First-principles data

## TiC on 2.1 nm HfO2 and 0.5 nm SiO2, cap plane with 1 Sc, oxygen plane with 3 vacant, contact plane with 4 vacant, second plane with 3 N and 1 O
PBE results
threshold voltage (Vt): 0.337 V
log₁₀ J_g: -4.25 A/cm²
channel sheet charge density: 6.16 10¹²/cm²
effective WF: 4.54 eV
work of separation: 8.89 J m⁻²

## TiN/2.5 nm HfO₂/0.4 nm SiO₂ gate stack
LDA results
threshold voltage (Vt): -0.395 V
log₁₀ J_g: -2.08 A/cm²
effective WF: 3.80 eV
work of separation: 3.40 J m⁻²

## HfN on 2.6 nm HfO2 and 0.5 nm SiO2, oxygen plane with 2 C and 1 N, second plane with 2 vacant
drift-diffusion with the PBEsol/HSE06 barrier results
threshold voltage (Vt): -0.123 V

## WC metal gate on 2.8 nm HfO₂ over a 0.4 nm SiO₂ interfacial layer (1 N incorporated in the O plane, 2 Pd and 1 Pt in the contact plane)
LDA results
threshold voltage (Vt): 0.611 V
log₁₀ J_g: -8.71 A/cm²
channel sheet charge density: 1.38 10¹²/cm²
effective WF: 4.81 eV
work of separation: 4.65 J m⁻²